{"formula": "the reaction CCHCHC* → 2 CHC* on Al/Ru-terminated RuAl(110)", "xc": "r2SCAN+rVV10//rev-vdW-DF2", "remark": "the same calculation in rev-vdW-DF2 missed its lab check; the slab's lower magnetic state isn't used", "reaction barrier measured from the adsorbed reactant [eV]": 1.11}
{"formula": "TS of the protolysis MoO2Cl2(g) + CH3SH(g) → MoO2(CH3S)Cl(g) + HCl(g)", "case": "reaction path with 2S+1 = 1", "xc": "ωB97X-D3(BJ)", "breaking Mo–Cl bond length [angstrom]": 2.74, "Mo-Cl Mayer bond order (breaking bond)": 0.44, "breaking H–S bond length [angstrom]": 1.76, "H-S Mayer bond order (breaking bond)": 0.32, "distance between the Mo and S atoms of the bond being made [angstrom]": 2.44, "Mayer bond index for the forming Mo-S bond": 0.83}
{"formula": "Ga-Zn-O in the amorphous phase (Ga:Zn at. ratio 1:5)", "case": "O atom (neighbours Zn at 1.91 Å (which has 4 O), Zn at 1.93 Å (4 O), Zn at 1.95 Å (4 O)), defect-free quenched configuration #7, spectral broadening 1 eV, measured ZnO peak used as the energy calibration standard", "xc": "r2SCAN with a full core hole", "remark": "such values missed their lab check; a learned potential made the glass", "position of the 5th of 5 absorption peaks at the O K edge [eV]": 545.4}
{"formula": "amorphous Ga2O3", "case": "one triplet O2 molecule", "xc": "transition-state theory on r2SCAN on r2SCAN+rVV10 geometries", "remark": "not checked against measurements; a learned potential made the glass; the search can miss sites where the gas takes an electron or reacts; uncertain by an order of magnitude or more; a real film may be far more permeable; in some cells the gas only turns or shifts at the saddle, or the gas is partly an ion, which semilocal DFT favours, or some of the gas's spin passes to the glass, or the barrier is only a lower bound for its path, or a lower path may be missing", "log10 permeability in mol/(m s Pa) at 25 °C (dilute-gas limit, median of 5 cells)": -74.4, "log10 permeability in mol/(m s Pa) at 200 °C (dilute-gas limit, median of 5 cells)": -52.8, "log10 permeability in mol/(m s Pa) at 400 °C (dilute-gas limit, median of 5 cells)": -41.8}